Calculated properties

r2SCAN with independent particles and HSE06's gap, where absorption reaches 1 per μm gives GaBP2 (space group R3m) (remark: by direct transitions alone, 1.62 eV above the indirect gap) a threshold energy hν for an absorption coefficient of 1 per micron of 2.78 eV. r2SCAN+rVV10 gives Sn2Cs2BrCl5 (space group Pmc21, no. 26) a mean atomic volume of 34 Å^3/atom. r2SCAN predicts that PtIrRh (space group Pnma, no. 62) has a density of 18.86 g/cm³, an E_hull (compound itself excluded from the hull) of 47 meV atom⁻¹, an atomisation energy per atom of 6.04 eV atom⁻¹ and a total DOS at the Fermi energy of 1.39 per eV per atom. r2SCAN+rVV10, for the best-conducting or the mean polarisation gives Sn4TlBa (space group P6/mmm, no. 191) a first plasmon energy Ep (best-conducting or mean polarisation) of 11.70 eV. r2SCAN+rVV10 gives PdCsCl3 (space group Pm-3m, no. 221) (without spin polarization) a mean atomic volume of 25 Å^3/atom. r2SCAN gives CuZn4P3 (space group Cm) an atomisation energy per atom of 2.66 eV atom⁻¹ and a total DOS at the Fermi energy of 0.008 per eV per atom. r2SCAN predicts that Mg2SiO4 (space group I4/mmm, no. 139) has a CBM effective mass of 0.44 m_0. r2SCAN gives MoTa2H2 (space group Imm2, no. 44) a density of 13.50 g/cm³, an atomisation energy per atom of 5.39 eV atom⁻¹ and a total DOS at the Fermi energy of 0.263 per eV per atom. Experimentally, K2GeO3 (phase not stated) has a density of 3.4 g/cm³ (294.65 K). r2SCAN+rVV10 predicts that K2GeO3 (space group Cmc21) has a density of 3.09 g/cm³ and an atomisation energy per atom of 4.36 eV atom⁻¹. r2SCAN+rVV10, for the best-conducting or the mean polarisation gives TlPo2 (space group I4/mmm, no. 139) a first plasmon energy Ep (best-conducting or mean polarisation) of 2.76 eV. r2SCAN predicts that CsRbMoO4 (space group P3m1) has a formation energy per atom of -2.3 eV atom⁻¹. PBEsol predicts that half-Heusler NiMgSb (wavelength: 633, thickness: 200) has a minimum plasma frequency over polarization directions of 5.90 eV, a reflectivity at 633 nm of 32 %, a −ε1/ε2 at 633 nm of 0.00, a CIELAB lightness of 57, a CIE a* of 12 and a b* of -28. As measured, CaCl2 (Pnnm) has a band gap of 10.5 eV (single crystal, XPS and quantum yield). LDA gives CaCl2 (space group Fd-3m) a calculated minimum direct band gap of 5.17 eV. r2SCAN+rVV10 predicts that AgHgAuI4 (space group I-4) has a net spin moment of 0.0 Bohr magnetons per atom. at 0 K, r2SCAN+rVV10 predicts that Au2Bi4O9 (space group P-421c, no. 114) has a largest linear electro-optic coefficient at constant strain of 1.67 pm/V, a maximum n³r (clamped) of 29.2 pm/V and a maximum clamped electro-optic figure of merit n³r/ε (ε along the field) of 1.19 pm/V. r2SCAN gives InCuGe2P4 (space group I-4, no. 82) a net spin moment of 0.0 Bohr magnetons per atom. r2SCAN+D4 gives Ta2BSe2 (space group R-3m, no. 166) a mean atomic volume of 18 Å^3/atom. r2SCAN+rVV10 predicts that Th2NaS6 (space group Pmm2, no. 25) has a density of 4.94 g/cm³, an atomisation energy per atom of 5.33 eV atom⁻¹ and a total DOS at the Fermi energy of 0.059 per eV per atom. DD-r2SCANH with spin-orbit coupling predicts that LiBi(CO3)2 (space group Pmc21) has a calculated band-gap energy of 6.4 eV. rev-vdW-DF2 gives SnICl (space group Pca21, no. 29) a formation energy per atom of -0.8 eV atom⁻¹. PBE gives Pt2SrSi2 (space group I4/mmm, no. 139) (wavelength: 800, thickness: 10) a chroma C* of 24, an α_sol (flat surface) of 38 %, a visible light transmittance of a film 10 nm thick of 50 %, a width of the photon-energy range with indefinite permittivity of 0.00 eV and an absolute reflectance anisotropy between polarizations at 800 nm of 4 points. r2SCAN predicts that TlBrO3 (space group R3m) has an electronic dielectric constant of 3.64, a min ω_opt(Γ) of 54 1/cm, a max. Gamma-point phonon frequency (incl. LO/TO splitting) of 815 1/cm and a mean polar phonon frequency of 58 1/cm. PBEsol predicts that TlCdYCa (space group F-43m, no. 216) has a phonon contribution to the resistivity at T = 300 K along the best-conducting axis, including spin-orbit effects of 22.68 μΩ-cm, a resistivity anisotropy ρ_max/ρ_min with SOC of 1, a phonon-limited resistivity at 77 K from the Ziman formula, including spin-orbit coupling of 4.65 μΩ-cm, a temperature coefficient of the phonon-limited resistivity at 300 K with spin-orbit coupling of 0.346 % per K, a τ_Drude (300 K, SOC) of 17.8 fs and a plasma frequency (PBEsol+SOC) of 3.48 eV. DD-r2SCANH with spin-orbit coupling gives RbTaO3 (space group R3m) a calculated band-gap energy of 4.5 eV.